First-principles data

compound  space group  case  functional  remark  result
GaN (gallium(III) nitride)  -  Zr atom occupying a Ga lattice site adjacent to a Ga vacancy (Zr_{Ga}–V_{Ga}), in the lowest form on its migration path  DFT (r2SCAN)  a rival form or path lies close; not checked against measurements  V_rel (q = -2, EF = VBM) 7.6 Å3; charge-state -2 relaxation volume, Fermi level pinned to the conduction band edge -3.8 Å3
Al- and Nb-codoped o-Hf₀.₅Zr₀.₅O₂ (Pca2₁), Al at 12.5% and Nb at 12.5% of the cation sublattice  -  stress-free, one quasi-random Hf12Zr12Al4Nb4O64 cell, uniform polarization reversal with the polar and spacer layers swapping roles  r2SCAN+rVV10  -  volume per cation site (TS) 34.18 Å3; theoretical bandgap (at the transition state) 3.7 eV
amorphous InGaZnO4 (cooled at 270 K/ps)  -  Zn atom (bonded to 4 O; 3.79 Å from the defect) at interstitial H (charge +1; as a hydroxyl; nearest metals Zn at 2.2 Å, Ga at 2.4 Å, Zn at 2.6 Å, Zn at 2.7 Å and In at 2.7 Å)  LAK on r2SCAN geometries  such values missed their lab check; a learned potential made the glass  ⁶⁷Zn NMR quadrupolar coupling parameter C_Q 21.9 MHz
amorphous Ga₂O₃  -  Ga atom (neighbours O at 1.82, 1.83 and 1.93 Å; nearest metal Ga at 2.90 Å; 2.63 Å from the defect) with the most spin in its sphere at interstitial H (charge 0; as a hydroxyl; nearest metals Ga at 2.4 Å, Ga at 2.6 Å, Ga at 2.6 Å, Ga at 3.2 Å and Ga at 3.2 Å)  DFT (r2SCAN)  not checked against measurements; a learned potential made the glass; this method's Ga and In couplings were 30 to 70% too small in two measured radicals; the isotropic part lacks core polarization; this form is never the stable one in HSE06  Ga-69 isotropic HFCC 2390 MHz; smallest-magnitude principal component of the ⁶⁹Ga HFC tensor 2317 MHz; ⁶⁹Ga HFC tensor principal value of intermediate magnitude 2320 MHz; largest-magnitude principal value of the ⁶⁹Ga hyperfine tensor 2532 MHz
interstitial fluorine in amorphous indium gallium zinc oxide (In:Ga:Zn = 1:2:1)  -  at a site where it rests at charge -1 as a fluoride ion, with F bonded to Ga at 2.10 Å, In at 2.23 Å, In at 2.26 Å, Fermi level at the conduction band minimum, against ½F2  hybrid DFT (HSE06)  a learned potential made the glass; not checked against measurements; one site in one model  energy of formation for charge state -1 -3.07 eV
Al(CH₃CH(CH₂)CH₃)F₂* → AlF₂* + CH₃CH(CH₂)CH₃* on IrAl(110) (mixed Al/Ir termination)  -  -  harmonic transition-state theory on optB88-vdW//rev-vdW-DF2  the same calculation in rev-vdW-DF2 missed its lab check on barriers; an earlier saddle may be higher; no saddle was found on the path  log10(kf/s⁻¹) at 200 °C 8.1; log10(kf/s⁻¹) at 300 °C 9.1; log10(kf/s⁻¹) at 400 °C 9.8; log10 kb (s⁻¹ per site, unit coverages) at 300 °C 8.3; log10 of the reaction probability per incident gas molecule at 300 °C 0.0
rutile TiO2  -  (100) film strained 50% of the way to the lattice of RhO2, space group Pnnm, the ideal rutile cell's axes  DFT (LDA)  the same calculation in r2SCAN+rVV10 missed its lab check; functionals disagree on whether it's polar; r2SCAN+rVV10 missed a lab check of how strain shifts anatase's soft mode; undoped rutile TiO2 comes out much too soft  soft-mode frequency ωs in the a direction 100 cm^-1; b-axis soft-mode frequency 109 cm^-1; c-axis soft-mode frequency 25 cm^-1; fraction of the a-axis ionic permittivity due to the soft mode 0.99; soft-mode share of the b-axis lattice permittivity 0.98; relative contribution of the soft mode to the lattice dielectric constant along c 1
the gas-phase reaction ReO3Me → ReO3 + Me  -  -  ωB97M(2)//PBE0-D3(BJ)  -  bond dissociation energy at 298 K (as an enthalpy) 341.1 kJ/mol
H/Si(001)-(2×1) (fully covered apart from the reacting sites)  -  band of the Si-H stretch of SiH2 bonded to two Si (the lower in wavenumber of 2 such; one mode per cell) at the reacting site before the step Cl* + H* → HCl(g) (with one atom from each of two neighbouring top atoms that aren't dimerised (SiH-Cl and SiH-H); each site atom also has an outer H), 2.4 nm² cell  r2SCAN+rVV10  -  avg. bond length (stretching bonds) 1.492 Å; Cartesian harmonic force constant k coupling the two atoms along their bond 15.9 eV/Å²
[Ru(C₂H₃O₃)(H₂O)₄]²⁺ dissolved in water  -  octahedral, doublet, ligand bound by 1 alcohol OH and 1 carboxyl O, protonated at coordinated alcohol O; ligand, in any protonation state: glycolate  B3LYP-D4/C-PCM with 12 explicit outer waters  -  average bond distance between Ru and the carboxyl O of the ligand 2.005 Å; mean bond length from Ru to the ligand's alcohol OH 2.082 Å; mean Ru–O(aqua) distance 2.057 Å; hydrogen-bond number NHB (donor: solute, acceptor: outer waters) 8; number of H-bonds accepted from outer-shell waters 2
Al_Hf in the TiN(001)/m-HfO₂(010)/TiN(001) stack with 7.5 excess O per nm²  -  3.4 Å from the electrode's outer plane at interface 1, in the monoclinic HfO2, at a site bonded to 7 O, 9.4×10¹³ per cm²  hybrid DFT (HSE06)  one site in one model; the defect moves or rebonds away from this site; includes a wider rearrangement of the stack; a hybrid's energy for a metal is a doubtful reference; not checked against measurements  formation energy at the electrode's Fermi level, against fcc Al and hcp Hf 2.37 eV
dried amorphous SiO2, with strained, exposed Si and 1.4 free OH per nm²  -  reaction MoO2Cl2 → MoO2Cl2* (in which the surface's O-Si bond parts) at a full inhibitor layer of butanethiol (bound by BuSH → C4H9S* + H*; 0.7 per nm²), 1.45 nm² cell, gas at 10 Pa  transition-state theory on r2SCAN+rVV10  not checked against measurements; an unconfirmed saddle; one patch of a glass that a learned potential made; the product can fall back, so it assumes a further step that takes 1 s; the slab has a lower form; with estimated vibrations  log10 of the net turnover frequency in s⁻¹ at 250 °C, neglecting competing reactions 1.1; log10 of the net turnover frequency in s⁻¹ at 400 °C, neglecting competing reactions -2.3; log10 of the net turnover frequency in s⁻¹ at 550 °C, neglecting competing reactions -4.4
dissociation of adsorbed Mo(NH)F₃ into adsorbed MoNF₃ and H on Mo/N-terminated β-Mo₂N(001)  -  -  rev-vdW-DF2  -  N-H bond length in the transition state (breaking bond) 1.45 Å; imaginary frequency of the transition state (magnitude, rigid slab) 1328 cm^-1; q_ads(TS), net Bader charge -1.54 e; zero-point energy correction to the forward activation energy -0.16 eV
the reaction cyclo[C(CH2CH3)(O)CHCHCHCHCH]* → cyclo[C(CH2CH3)(O)CCHCHCHCH]* + H* on Mo(321)  -  -  harmonic transition-state theory on rev-vdW-DF2  this method missed its lab check on barriers  log10(kf/s⁻¹) at 200 °C 5.3; log10(kf/s⁻¹) at 300 °C 6.7; log10(kf/s⁻¹) at 400 °C 7.7; log10 kb (s⁻¹ per site, unit coverages) at 300 °C 3.5
MoSi₂ (molybdenum disilicide)  I4/mmm  freestanding 1.17-nm-thick (001)-oriented thin film, 9 atomic layers, both faces Si-terminated and cut 1.29 Å above the next Mo layer, with 9.7 F atoms/nm² adsorbed in an ordered layer on the top face  DFT (r2SCAN)  -  F height above the topmost atom of the film 1.60 Å; closest contact distance from adsorbed fluorine to any silicon atom 1.60 Å
gas-phase reaction Ca(OiPr)2 → Ca(OH)(OiPr) + propene  -  -  r2SCAN-D4//PBE0-D3(BJ)  not checked against measurements  enthalpy of reaction at 298 K 66.4 kJ/mol
amorphous WO3 with 4.1 OH per nm² (a model of tungsten's native oxide)  -  reaction O-H* + MoCl5 → O-MoCl4* + HCl at a full inhibitor layer of butylphosphonic acid (bound by BuPO3H2 + OH* → PC4H10O3* + H2O; 1.4 per nm²), 1.46 nm² cell  r2SCAN+rVV10  not checked against measurements; one patch of a glass that a learned potential made; the separated products may be too high  ΔE_rxn (separated reactants → separated products) 0.66 eV
amorphous In-Zn oxide (In:Zn = 1:3)  -  Zn atom (bonded to 4 O; 2.92 Å from the defect) at an O vacancy (charge 0; the missing O was bonded to 2 In and 2 Zn; nearest metals Zn at 1.6 Å, Zn at 1.8 Å, In at 1.9 Å, In at 2.8 Å and Zn at 2.9 Å)  HSE06 on r2SCAN geometries  such values missed their lab check; a learned potential made the glass  ⁶⁷Zn NMR quadrupolar coupling parameter C_Q 35.3 MHz
ferroelectric LN  -  Ta atom occupying a Nb lattice site (Ta_{Nb})  hybrid DFT (HSE06)  the carriers may be the host's own; a charge may not be stable; a further charge may be stable  maximum stable charge state, q_max 4 e
the gas-phase reaction GaCl2(acac) → GaCl(acac) + Cl  -  acac: acetylacetonato  a collision-limit estimate on r2SCAN-D4//PBE0-D3(BJ)  not checked against measurements  upper bound on log10(k∞/s⁻¹) at 200 °C -30.2; upper bound on log10(k∞/s⁻¹) at 300 °C -21.9; upper bound on log10(k∞/s⁻¹) at 400 °C -16.1
F/Ir(111) with 11.8 F atoms nm⁻² adsorbed on the originally clean surface  -  reaction F(g) → F(surface), 0.76 nm² cell  RPBE//r2SCAN+rVV10  r2SCAN+rVV10 missed its lab check  mean energy change of the reaction on going from zero to this coverage -3.03 eV
fluorinated monoclinic ZrO2(-111), with 18.0 F per nm²  -  surface Zr atom (bonded to 5 F and 3 O; 1.8 Å below the surface's top heavy atom; one of 3 alike)  r2SCAN on r2SCAN+rVV10 geometries  the surface is metastable, as it has a lower form  Q_Bader of Zr (ground state) 2.76 e; atoms-in-molecules (AIM) charge on Zr with the core vacancy present and its charge counted 2.88 e
HCl + Zn(OH)(OGa(OH)₂(H₂O))(H₂O)₂ → Ga(OH)₃(H₂O) + ZnCl(OH)(H₂O)₂ in aqueous solution  -  undissociated molecules at 1 mol/L in pure water, no explicit solvent  r2SCAN-D4/SMD//B3LYP-D4  checked against only a few measurements  G(products) − G(reactants) at 25 °C -33.8 kJ/mol
gaseous NEt2⁺  -  rearranged, cation of: diethylaminyl radical  ωB97M-V//ωB97X-D3(BJ)  -  ground state multiplicity M 1